| Compound | Space group | Method | Remark | Volume per atom [Å³/atom] |
|---|---|---|---|---|
| AuAg2 | #164 | LDA | - | 16.3 |
| Pd3Al | I4/mmm | PBEsol | - | 14.4 |
| Ga2Cr | #191 | LDA | doubtful: it relaxed to a cell whose proportions differ from the given one's by over 8% | 13.2 |
| AlNiFe2C | #123 | MS-PBEl | - | 10.5 |